*MoOCl4 → *MoCl4 + *O over Mo(111) / harmonic transition-state theory on rev-vdW-DF2 (remark: this method missed its lab check on barriers; it probably has a faster way to split; only an estimate, as no saddle converged; a reactant or product has no intact minimum) / common logarithm of the rate constant of the back reaction in s⁻¹ per site, at 300 °C and unit coverages 8.2